{"compound": "gas-phase reaction Ru(dmbd)(CO)3 → Ru(dmbd)(CO)2 + CO", "system": "dmbd: 2,3-dimethylbutadiene", "method": "RPBE//PBE0-D3(BJ)", "remark": "the same calculation in ωB97M-V missed its lab check", "enthalpy of reaction at 298 K [kJ/mol]": 145.7}
{"compound": "gas-phase reaction Ti(vinyl)(OMe)3 → TiH(OMe)3 + C2H2", "method": "ωB97M-V//PBE0-D3(BJ)", "remark": "not checked against measurements", "enthalpy of reaction at 298 K [kJ/mol]": 172.6, "Gibbs free energy change of the reaction at 298 K and 1 bar [kJ/mol]": 133, "Gibbs free energy change of the reaction at 500 K and 1 bar [kJ/mol]": 103, "Gibbs free energy change of the reaction at 700 K and 1 bar [kJ/mol]": 74}
{"compound": "gas-phase reaction CH3CHNCH3 → CH3CHN + CH3", "method": "r²SCAN-D4//PBE0-D3(BJ)", "enthalpy of reaction at 298 K [kJ/mol]": 281.0}
{"compound": "gas-phase oxidative addition Ru(PhEt) + H2O → RuH(PhEt)(OH)", "system": "PhEt: ethylbenzene", "method": "ωB97M-V//ωB97X-D3(BJ) (ωB97X-V for some structures)", "remark": "this method missed its lab check on transition metals' reaction enthalpies", "ΔH_rxn at 298 K [kJ/mol]": -150.4, "ΔG_rxn (100 °C, 1 bar) [kJ/mol]": -88.4, "ΔG_rxn (200 °C, 1 bar) [kJ/mol]": -71.5, "ΔG_rxn (300 °C, 1 bar) [kJ/mol]": -54.6, "ΔG_rxn (400 °C, 1 bar) [kJ/mol]": -37.8}
{"compound": "gas-phase reaction HfCl3(NHiPr) → HfHCl3 + HN=CMe2", "method": "r²SCAN-D4//PBE0-D3(BJ)", "remark": "not checked against measurements", "enthalpy of reaction at 298 K [kJ/mol]": 216.2}
{"compound": "gas-phase reaction Ir(thd)(C2H4)2 + H2 → IrH(C2H4)2 + Hthd", "system": "thd: 2,2,6,6-tetramethyl-3,5-heptanedionato", "method": "ωB97M(2)//PBE0-D3(BJ)", "remark": "not checked against measurements", "enthalpy of reaction at 298 K [kJ/mol]": 158.6}
{"compound": "gas-phase reaction Al(hfac)(CH3)2 → Al(CF2C(O)CHC(CF3)O)(CH3) + CH3F", "system": "hfac: hexafluoroacetylacetonate", "method": "RPBE//PBE0-D3(BJ)", "remark": "not checked against measurements", "enthalpy of reaction at 298 K [kJ/mol]": 113.7}
{"compound": "the gas-phase oxidative addition Ru(acac)2(CO) + SiH4 → RuH(SiH3)(acac)2(CO)", "system": "acac: acetylacetonate", "method": "ωB97M-V//ωB97X-D3(BJ)", "remark": "this method missed its lab check on transition metals' reaction enthalpies; a species has a lower, rearranged form", "ΔH_rxn at 298 K [kJ/mol]": -1.0, "ΔG_rxn (100 °C, 1 bar) [kJ/mol]": 53.7, "ΔG_rxn (200 °C, 1 bar) [kJ/mol]": 68.3, "ΔG_rxn (300 °C, 1 bar) [kJ/mol]": 82.7, "ΔG_rxn (400 °C, 1 bar) [kJ/mol]": 97.0}
{"compound": "the gas-phase reaction BiH2(NHtBu) → BiH2(NH2) + Me2C=CH2", "method": "r²SCAN-D4//PBE0-D3(BJ)", "remark": "not checked against measurements", "enthalpy of reaction at 298 K [kJ/mol]": 62.0}
{"compound": "gas-phase abstraction Ir(EtCp)(chd) + CH3 → Ir(cyclo[C(CHCH3)CHCHCHCH])(chd) + CH4", "system": "chd: 1,3-cyclohexadiene", "method": "PBE0-D3(BJ)//ωB97X-D3(BJ)", "remark": "the same calculation in ωB97M-V missed its lab check on transition metals' reaction enthalpies", "ΔH_rxn at 298 K [kJ/mol]": -67.4}
{"compound": "the gas-phase reaction InH2(SMe) → InH + MeSH", "method": "CCSD(T)//PBE0-D3(BJ)", "remark": "not checked against measurements", "enthalpy of reaction at 298 K [kJ/mol]": 77.8}
{"compound": "gas-phase proton-transfer reaction ZnCl₂ + CH₃OH → Zn(CH₃O)Cl + HCl", "method": "ωB97M-V//ωB97X-D3(BJ)", "ΔH_rxn at 298 K [kJ/mol]": 94.3, "ΔG_rxn (100 °C, 1 bar) [kJ/mol]": 92.8, "ΔG_rxn (200 °C, 1 bar) [kJ/mol]": 92.6, "ΔG_rxn (300 °C, 1 bar) [kJ/mol]": 92.3, "ΔG_rxn (400 °C, 1 bar) [kJ/mol]": 92.0}
{"compound": "gas-phase proton-transfer reaction HfF₄ + HCl → HfClF₃ + HF", "method": "CCSD(T)//ωB97X-D3(BJ)", "remark": "the same calculation in ωB97M-V missed its lab check on transition metals' reaction enthalpies", "ΔH_rxn at 298 K [kJ/mol]": 21.3}
{"compound": "gas-phase reaction CH3CH(CH3)CHC(CH3)CH3 → CH3CHCHC(CH3)CH3 + CH3", "method": "ωB97M-V//PBE0-D3(BJ)", "enthalpy of reaction at 298 K [kJ/mol]": 303.9}
{"compound": "the gas-phase reaction In(OEt)3 + H2O → In(OH)(OEt)2 + EtOH", "method": "CCSD(T)//PBE0-D3(BJ)", "remark": "not checked against measurements", "enthalpy of reaction at 298 K [kJ/mol]": 4.0}
{"compound": "gas-phase reaction CH3CHCHN(CH3)CH3 → CH3N(CH3)CHCHCH2 + H", "method": "PBE0-D3(BJ)", "remark": "not checked against measurements", "enthalpy of reaction at 298 K [kJ/mol]": 335.8, "reaction entropy change, ΔSr, at 298 K and 1 bar [J/(mol K)]": 118}
{"compound": "gas-phase reaction SiMe3(vinyl) → SiHMe3 + C2H2", "method": "ωB97M-V//PBE0-D3(BJ)", "remark": "not checked against measurements", "enthalpy of reaction at 298 K [kJ/mol]": 181.7, "Gibbs free energy change of the reaction at 298 K and 1 bar [kJ/mol]": 141, "Gibbs free energy change of the reaction at 500 K and 1 bar [kJ/mol]": 112, "Gibbs free energy change of the reaction at 700 K and 1 bar [kJ/mol]": 83}
{"compound": "gas-phase reaction Co(MeCp)2 + HF → Co(MeCp)F + MeCpH", "method": "CCSD(T)//PBE0-D3(BJ)", "remark": "not checked against measurements; a ground state's spin is unsure; a large T1 diagnostic", "enthalpy of reaction at 298 K [kJ/mol]": 129.6}
{"compound": "gas-phase protolytic ligand exchange between RhCl(CO)₂ and CH₃CH(CH₃)OH forming Rh(CH₃CH(CH₃)O)(CO)₂ and HCl", "method": "PBE0-D3(BJ)//ωB97X-D3(BJ)", "remark": "the same calculation in ωB97M-V missed its lab check on transition metals' reaction enthalpies", "ΔH_rxn at 298 K [kJ/mol]": 48.5}
{"compound": "gas-phase reaction Al(NMe2)3 + H2S → Al(NMe2)2(SH) + HNMe2", "method": "CCSD(T)//PBE0-D3(BJ)", "remark": "not checked against measurements", "enthalpy of reaction at 298 K [kJ/mol]": -25.8}
{"compound": "gas-phase reaction vtms → Si(CH3)3 + CH2CH", "system": "vtms: vinyltrimethylsilane, SiC5H12", "method": "RPBE//PBE0-D3(BJ)", "remark": "not checked against measurements", "enthalpy of reaction at 298 K [kJ/mol]": 360.7}
{"compound": "the gas-phase reaction Fe(dmap)2 + H2O → Fe(OH)(dmap) + Hdmap", "system": "dmap: 1-dimethylamino-2-propoxo", "method": "r²SCAN-D4//PBE0-D3(BJ)", "remark": "not checked against measurements; a ground state's spin is unsure", "enthalpy of reaction at 298 K [kJ/mol]": 57.0}
{"compound": "gas-phase reaction Mo(CH2CHCH2)4 → Mo(CH2CHCH2)3 + CH2CHCH2", "method": "RPBE//PBE0-D3(BJ)", "remark": "not checked against measurements", "enthalpy of reaction at 298 K [kJ/mol]": 110.7}
{"compound": "gas-phase reaction ZnCl(OiPr) → ZnCl(OH) + propene", "method": "r²SCAN-D4//PBE0-D3(BJ)", "remark": "not checked against measurements", "enthalpy of reaction at 298 K [kJ/mol]": 64.0}